Computed values

GGA-PBEsol predicts that the (100) facet of monoclinic Al₄CuPt (No. 12) (6.7 Å thick layer) has a N(E) within ~0.2 eV of EF of 0.621 states/eV per atom.
r²SCAN predicts that Ti2N (P-31m) has a N(E) within ~0.2 eV of EF of 0.758 states/eV per atom.
LDA gives the (001) facet of orthorhombic Pb₄CaS₅ (No. 71) (10.4 Å thick layer) a calculated direct gap Eg,dir of 0.724 eV.
LDA predicts that Al_Co⁰ (site 2 of 2) in hexagonal AlCo₆Ta (No. 187) (supercell size: 24 atoms) has a N(E) within ~0.4 eV of EF of 1.478 states/eV per atom, a net spin magnetic moment per cell of 0.065 μ_B and a maximum spin magnetic moment on a single atom of 0.016 μ_B.